Calculated properties

AM05 run on CsTlRuF6 in No. 216 finished: mean density of states in a window of roughly ±0.2 eV centred on E_F = 0.907 states/eV per atom, degree of spin polarisation around E_F = -100 %, maximum spin magnetic moment on a single atom = 1.523 Bohr magnetons
PET-OMat-S (machine-learned potential) run on CuMoSe4 in P-1 finished: ΔH_f = -0.19 eV/atom
DFT-r2SCAN run on Pt2Ge2TeSe in No. 4, +2% axial strain in the [010] direction finished: V/N = 20.0 A^3/atom
PET-OMat-S (machine-learned potential) run on Cs2ZrClBr5 in No. 107 finished: stiffness matrix element C44 = 4.20 GPa, VRH Poisson's ratio = 0.296, polycrystalline longitudinal sound velocity = 1.795 km s⁻¹, shear sound speed (polycrystalline) = 0.966 km s⁻¹, Debye temperature from elastic constants = 94.69 K